Calculated properties

Q: What does HSE06 give for Mo substituting for Sn (Mo_Sn) in tetragonal rutile tin dioxide (charge 0, spin 1, about C2h symmetry, nucleus: Mo with 6 O at 2.01 to 2.06 Å, part of the defect and with the most spin) (remark: not checked against measurements)?
A: The ⁹⁵Mo quadrupolar coupling constant CQ is 9.18 MHz and the asymmetry parameter η is 0.66.

Task: estimate the r²SCAN on HSE06 geometries result for Mo at an interstitial site (Moᵢ) in 4H-silicon carbide (4H polytype, charge +3, spin 3/2, about C3v symmetry, nucleus: Mo with 6 C at 2.11 to 2.32 Å and 6 Si at 2.27 to 2.56 Å, part of the defect and with the most spin) (remark: not checked against measurements; the ground state is unsure).
Answer: ⁹⁵Mo quadrupolar coupling constant CQ -0.99 MHz